Crystal	Symmetry	Functional	Volume [Å³ per atom]
Ra2PbTiO6	Amm2	r2SCAN	15.2
KSrI3	R3c, #161	r2SCAN	48.4